| compound | space group | case | method | remark | result |
|---|---|---|---|---|---|
| Ba₂Sr₃Pt | Immm | - | MS-PBEl | doubtful: it includes the strain energy of another functional's geometry | heat of formation -0.28 eV per atom |
| CuHg2GaSe2S2 | Fmm2 | 1 + 1 superlattice | SevenNet-0 (machine-learned potential) | - | GH 14.42 GPa; VRH-averaged elastic modulus E 39.58 GPa; largest normal-mode wavenumber at the simulation cell's Brillouin-zone center 278.3 1/cm; Poisson's ratio (Voigt–Reuss–Hill average) 0.372; longitudinal sound speed in the polycrystalline material 3.326 km/s; shear sound speed (polycrystalline) 1.501 km/s |
| NbMoC₂ | P6₃/mmc | - | PET-OMat-S (machine-learned potential) | - | bulk elastic modulus 310 GPa |
| FeCoPt2Ni2 | P-6m2 | 1 + 1 superlattice | WC | - | calculated bandgap energy 0.00 eV |
| CsNaZn2AsP | Pm | 2 + 2 superlattice | HSE | - | calculated bandgap energy 0.95 eV |
| ordered KAl₀.₅In₀.₅Sb | P2/m | superlattice with 2/2 periodicity | HSE | - | conduction-band effective mass 0.19 m_e |
| BaGaSb | P3m1 | - | GLLB-SC | - | conduction-band effective mass 0.25 m_e |
| Ru2NiPt8Au | Pmm2 | 2 + 2 superlattice | GGA-PBEsol | - | heat of formation 0.09 eV per atom |
| Sr2Sb2O4BrCl | P-1 | 2 + 2 superlattice | GGA-PBEsol | - | average volume per atom 21.4 Å^3/atom |
| IrRh₂Ga₃ | P4/mmm | - | HSE | - | average volume per atom 13.6 Å^3/atom |
| ScCu₂ | Imma | - | r²SCAN | - | heat of formation -0.24 eV per atom |
| ordered HgGeSe₀.₅S₀.₅ | Pmm2 | superlattice with 1/1 periodicity | GGA-PBEsol | doubtful | average volume per atom 23.5 Å^3/atom |
| simple hexagonal elemental tin | - | - | WC | - | electronic density of states near the Fermi level (within about 0.4 eV) 0.495 states/eV per atom |
| ordered Cs₀.₅Rb₀.₅ZnP | P3̄m1 | - | r²SCAN | - | heat of formation -0.54 eV per atom |
| MnRhCoGa | F-43m | - | SOGGA | - | heat of formation -0.35 eV per atom |
| Sc₂NiRuGa₂ | Pmma | superlattice with 1/1 periodicity | r2SCAN+rVV10 | - | average volume per atom 15.6 Å^3/atom |
| ordered Ni₂Al₀.₅Ga₀.₅SiGe₂ | P1 | superlattice with 1/1 periodicity | PET-OMat-S (machine-learned potential) | - | average volume per atom 14.3 Å^3/atom |
| HfTiFe₃As₂ | R3m | superlattice with 1/1 periodicity | HSE | - | calculated bandgap energy 1.49 eV |
| CrMoB | P4/nbm | superlattice with 2/2 periodicity | r²SCAN | - | heat of formation -0.23 eV per atom |
| Mg₂Cd₂CoCu₃ | P4mm | superlattice with 1/1 periodicity | PBEsol+SOC | - | total magnetic moment per atom 0.12 μ_B/atom |
| Nb2CoIrNi8 | P-4m2 | 1 + 1 superlattice | GGA-PBEsol | - | total magnetic moment per atom 0.24 μ_B/atom |
| Ta2NbW3 | R-3m | - | GGA-PBEsol | - | θD from the mean sound velocity 309.7 K |
| BaCuSb | P63/mmc | - | PBEsol+D3(BJ) | - | GH 37.84 GPa; VRH-averaged elastic modulus E 93.14 GPa; elastic stiffness coefficient c11 124.0 GPa; elastic stiffness coefficient c12 35.94 GPa; elastic stiffness coefficient c13 36.74 GPa; elastic stiffness coefficient c33 70.30 GPa |
| PbAt2 | - | sheet, two layers, parallel, At over a deeper At | HSE | - | calculated bandgap energy 2.49 eV |